crystal & symmetry & functional & mean electron effective mass [m_e] \\
\hline
MgZnCdSSe$_2$ & Cc & SOGGA11 & 0.21 \\
Hg$_3$Al$_3$Sb$_3$SO$_2$ & Cm & r²SCAN-L & 0.25 \\